DFT results

Ni7Co4Fe (space group P-1) was studied in SevenNet-0 (machine-learned potential), where its K0 equals 199 GPa.

Within SevenNet-l3i5 (machine-learned potential), Ni2IrSc4 (space group R-3m) is found to have a K0 of 91 GPa.

Within PET-OMat-S (machine-learned potential), Sc4Ni2ZnGa (space group R-3m) is found to have a K0 of 90 GPa.

Within PET-OMat-S (machine-learned potential), Pt4Cu2InGa (space group I4/mmm) is found to have a K0 of 176 GPa.